Calculations on a neutral Mn vacancy in CaMn4Al8 (I4/mmm) (26-atom cell) with PBEsol (remark: doubtful) yield a mean radial displacement of the defect's first coordination shell (positive outward) of 0.022 angstrom and a maximum host-atom displacement Δr_max of 0.125 angstrom. With r2SCAN, we obtain for neutral antisite vanadium on the silicon sublattice (site 6 of 6) in V2Co3NiSi6 (R3m) (periodic cell with 36 atoms) a mean radial displacement of the defect's first coordination shell (positive outward) of 0.011 angstrom and a maximum host-atom displacement Δr_max of 0.079 angstrom. Calculations on a neutral Ni vacancy in gamma′-Ni3Al (Pm-3m) (32-atom cell) with r2SCAN yield a mean radial displacement of the defect's first coordination shell (positive outward) of -0.019 angstrom and a maximum host-atom displacement Δr_max of 0.048 angstrom. With PBEsol, we obtain for the neutral phosphorus vacancy (3-fold site) in CrNiP (P-62m) (periodic cell with 27 atoms) a mean radial displacement of the defect's first coordination shell (positive outward) of -0.089 angstrom and a maximum host-atom displacement Δr_max of 0.097 angstrom. Calculations on the neutral cadmium vacancy (site 1 of 5) in Cd5Zn2Te7 (R3m) (periodic cell with 42 atoms) with r2SCAN yield a mean radial displacement of the defect's first coordination shell (positive outward) of -0.260 angstrom and a maximum host-atom displacement Δr_max of 0.287 angstrom. With r2SCAN, we obtain for the neutral rhodium vacancy in Fe4RhPt (F-43m) (periodic cell with 24 atoms) a mean radial displacement of the defect's first coordination shell (positive outward) of -0.017 angstrom and a maximum host-atom displacement Δr_max of 0.076 angstrom. Calculations on a neutral Ga vacancy in InGaAsSb (Pmn21) (32-atom cell) with r2SCAN yield a mean radial displacement of the defect's first coordination shell (positive outward) of -0.212 angstrom and a maximum host-atom displacement Δr_max of 0.471 angstrom. With HSE06, we obtain for the neutral tin vacancy in Ba3SnS4 (Pmm2) (periodic cell with 32 atoms) a mean radial displacement of the defect's first coordination shell (positive outward) of 0.707 angstrom and a maximum host-atom displacement Δr_max of 1.728 angstrom. With r2SCAN, we obtain for the neutral iron vacancy (4-fold site) in TaV2Fe3 (P4/mmm) (periodic cell with 24 atoms) (remark: doubtful) a mean radial displacement of the defect's first coordination shell (positive outward) of -0.059 angstrom and a maximum host-atom displacement Δr_max of 0.162 angstrom. With r2SCAN, we obtain for the neutral chlorine vacancy (2-fold site) in Cd3AsCl2Br (Pm) (periodic cell with 28 atoms) a mean radial displacement of the defect's first coordination shell (positive outward) of -0.363 angstrom and a maximum host-atom displacement Δr_max of 0.505 angstrom. With r2SCAN, we obtain for the neutral palladium vacancy (site 4 of 5) in ScPd14Zn (P4/mmm) (periodic cell with 32 atoms) a mean radial displacement of the defect's first coordination shell (positive outward) of -0.054 angstrom and a maximum host-atom displacement Δr_max of 0.119 angstrom. With r2SCAN, we obtain for a neutral Ni vacancy (4-fold site) in SrNi2Sb2 (P4/nmm) (30-atom cell) a mean radial displacement of the defect's first coordination shell (positive outward) of 0.065 angstrom and a maximum host-atom displacement Δr_max of 0.116 angstrom.